Simulation summary

AgMg2NpO6 [R3]
functional: r²SCAN shifted to the HSE06 gap + SOC
refractive index at long wavelengths: 2.47
electronic permittivity: 6.10
refractive index at 589 nm: 2.61
birefringence at long wavelengths: 0.030
birefringence at 589 nm: 0.552
onset of direct absorption at 1 per μm: 1.88 eV

CdSbSe2Cl [C2/m]
functional: r²SCAN+rVV10 shifted to the HSE06 gap
refractive index at long wavelengths: 2.96
electronic permittivity: 8.77
refractive index at 589 nm: 3.46
birefringence at long wavelengths: 0.563
birefringence at 589 nm: 0.932
onset of direct absorption at 1 per μm: 2.35 eV